## clean (-111)-oriented monoclinic HfO2 surface, Al atom (bonded to O and 2 C, and to O of the surface) of intact adsorbed AlMe2(OiPr), surface coverage 0.76 nm⁻²
HSE06 ΔSCF on r2SCAN+rVV10 geometries results
remark: not checked against measurements
relative Al 2p3/2 binding energy (zero at Al bonded to O and 2 C in gas-phase Me2AlOiPr): -1.21 eV